Formula	Space group	System	Functional	Remark	Result	expt.
(10-11)-oriented AgIn12Bi6 surface	R-3, rhombohedral	16.2-Å-thick slab	r²SCAN	-	vacuum work function 3.98 eV	-
Ag4Br3I	I-42m, tetragonal	neutral Br vacancy (site 2 of 2), 32 atoms per supercell	PBEsol	doubtful	M_tot per cell 0.029 μ_B; highest spin moment of any atom 0.002 μ_B	-
modified spinel magnesium orthosilicate	-	substitutional Sb on the Si site, 1 of 4 replaced	HSE06	-	computed largest Eg near the Fermi energy 2.292 eV; computed energy gap between occupied and unoccupied states 1.300 eV; M_tot per cell 1 μ_B; highest spin moment of any atom 0.213 μ_B	undoped Mg2SiO4 (forsterite, Pnma): band gap = 8.8 eV
Ti5Rh4Pt	P4/mmm	(110) surface, 4.1 Å film	r²SCAN	-	surface formation energy 2.01 J m⁻²	-
Rb2CuCl2Br2	Cmce, orthorhombic	-	LAK	-	net magnetic moment μ 0.14 μ_B/atom	-
CoPd3	P4/mmm, tetragonal	substitutional Ag on the Pd site (next to 12 Pd), 1 of 24 replaced	PBEsol	-	cell parameter a 2.701 Å; cell parameter along the c axis 7.519 Å; mean distance between the dopant and its 12 nearest neighbours 2.768 Å; volume change per atom 0.447 %	-
Nb4Mo3Ru	Pmmm, orthorhombic	-	PBEsol	-	DOS within ~0.4 eV of EF 0.595 states/eV per atom	-
CoS2Cl2	C2/m	(001) surface, 13.9 Å film	LDA	-	vacuum work function 5.68 eV	-